Calculated properties

compound; system; method; remark; Hf 4f7/2 BE shift from the substrate signal [eV]
amorphous HfO₂ bearing 6.7 fluorine atoms per square nanometer; "surface Hf atom (bonded to 4 O and 2 F, and to N of the adsorbate; 3.3 Å below the adsorbate-free surface's top heavy atom) beside intact adsorbed N2H4, adsorbed at a surface density of 0.84 × 10¹⁴ per cm²"; HSE06 ΔSCF on r2SCAN+rVV10 geometries; "its lab check passed, but had no case like this; one small patch, and a learned potential made the glass; the surface is metastable, as it has a lower form; a bond of the surface opens; less sure for a transition metal in a compound"; 0.76